We ran r2SCAN on rhombohedral GaInLa2O6 (#148) and found that its volume is 13 Å³/atom.